| formula | system | theory | remark | result |
|---|---|---|---|---|
| intermediate in the aqueous cleavage of the Si-O bond of Si(CH3)2-O in the ring Si(CH3)2O(SiH2O) (a cluster model of a low-k organosilicate) by HF | 3 further explicit waters, etchant at 1 mol/L, associative path; at this point: adduct | B3LYP-D4/C-PCM | a structure keeps a stray imaginary mode | Si–O distance to the leaving group 1.764 Å; Si–F bond distance (new bond) 1.766 Å; new bond–leaving group bond angle 88 degrees |
| first transition state in the aqueous cleavage of the Si-O bond of Si(CH3)2(OH)-OSi(OH)3 (a cluster model of a low-k organosilicate) by water (helped by NH3) | 3 further explicit waters, etchant at 1 mol/L, associative path; at this point: Si-O forms and H transfer | B3LYP-D4/C-PCM | - | Si–O distance to the leaving group 1.664 Å; imag. freq. (abs. value) 832 1/cm; length of the forming Si–O bond 2.102 Å; forming bond–leaving group bond angle 81 degrees |
| second transition state in the aqueous cleavage of the Si-O bond of Si(OSiH3)(OH)F-OSiH3 (a cluster model of SiO2) by F⁻ with NH4⁺ | 3 further explicit waters, etchant at 1 mol/L, its parts already together, associative path; at this point: 2 H transfers | B3LYP-D4/C-PCM | - | Si–O distance to the leaving group 1.874 Å; imag. freq. (abs. value) 626 1/cm |
| transition state 4 for HF-mediated Si-O bond scission in Si(OH)3-OSi(OH)3, a cluster model of SiO2, in aqueous solution | 1 further explicit water, etchant at 1 mol/L, associative path; at this point: Si-O breaks | B3LYP-D4/C-PCM | - | Si–O distance to the leaving group 2.222 Å; imag. freq. (abs. value) 127 1/cm |
| second intermediate in the aqueous cleavage of the Si-O bond of Si(OH)3-OAs(OH)2 (a cluster model of arsenic-doped oxide) by HF with HCl | 3 further explicit waters, etchant at 1 mol/L, its parts already together, associative path; at this point: adduct | B3LYP-D4/C-PCM | - | Si–O distance to the leaving group 1.733 Å; Si–F bond distance (new bond) 1.691 Å; new bond–leaving group bond angle 90 degrees |
| the first transition state in the aqueous cleavage of the Si-O bond of Si(CH3)2-O in the ring Si(CH3)2O(SiH2O)3 (a cluster model of a low-k organosilicate) by F⁻ | 3 further explicit waters, etchant at 1 mol/L, associative path; at this point: Si-F forms | B3LYP-D4/C-PCM | - | Si–O distance to the leaving group 1.678 Å; imag. freq. (abs. value) 106 1/cm; length of the forming Si–F bond 2.149 Å; forming bond–leaving group bond angle 80 degrees |
| transition state of the gas-phase reaction MoOF4 + Si(OCH3)(OSiH3)3 → Mo(OSi(OSiH3)3)(CH3O)F4 | singlet path; second reactant: a molecular model of a methoxy group; surface modeled: silica | ωB97X-V | - | breaking Si–O bond length 1.84 Å; Mayer bond order (MBO) of the Si–O bond being broken 0.67; length of the forming Mo–O bond 2.04 Å; Mayer bond order of the developing molybdenum–oxygen bond 0.51; length of the forming Si–O bond 1.92 Å; Mayer bond order of the developing silicon–oxygen bond 0.54 |
| protonolysis reaction SiH(CH3)(OH)2(g) + H2O(g) → SiH(OH)3(g) + CH4(g) | - | ωB97X-D3(BJ) | - | newly formed Si–O bond distance in product 1 1.64 Å; Si–O Mayer bond order in the first product (new bond) 1.23; Hirshfeld charge of Si in the first product 0.51 e; H-C bond length in the second product (bond formed by the reaction) 1.10 Å; Mayer bond order of the new H-C bond in the second product 1.00 |
| third intermediate in the aqueous cleavage of the Si-O bond of Si(OSiH3)2(O⁻)-OSiH3 (a cluster model of SiO2 in an alkali) by water (helped by H3PO4) | 3 further explicit waters, etchant at 1 mol/L, associative path; at this point: adduct | B3LYP-D4/C-PCM | - | Si–O distance to the leaving group 1.971 Å |
| first intermediate in Si–O bond rupture by aqueous HF2⁻ attack on a Si(OSiH3)F2–OSiH3 cluster representing SiO2 | 1 further explicit water, etchant at 1 mol/L, associative path; at this point: adduct | B3LYP-D4/C-PCM | - | Si–O distance to the leaving group 1.675 Å |
| second transition state in the aqueous cleavage of the Si-O bond of Si(OH)3-OSn(OH)3 (a cluster model of a silicate of Sn) by water | 3 further explicit waters, in pure water, associative path; at this point: H transfer | B3LYP-D4/C-PCM | - | Si–O distance to the leaving group 1.722 Å; imag. freq. (abs. value) 516 1/cm |
| first intermediate in the aqueous cleavage of the Si-O bond of Si(OH)3-OB(OH)3⁻ (a cluster model of borosilicate glass) by HF with HCl | 3 further explicit waters, etchant at 1 mol/L, its parts already together, associative path; at this point: adduct | B3LYP-D4/C-PCM | - | Si–O distance to the leaving group 1.655 Å; Si–F bond distance (new bond) 1.733 Å; new bond–leaving group bond angle 91 degrees |